First-principles data

We ran GGA-PBEsol on Ba$_{\mathrm{C}}$ in 4H-SiC (P6$_{3}$mc, hexagonal) (4H, C(h) site, charge state +2, 2 unpaired electrons) (remark: from a small supercell, whose images affect the defect strongly; sensitive to a small gap between the defect's levels; one k-point may split these falsely by several percent) and found that its on-site force constant of Ba (softest direction) is 8.4 eV/Å², its on-site force constant of Ba (intermediate direction) is 8.8 eV/Å² and its on-site force constant of Ba (stiffest direction) is 9.6 eV/Å².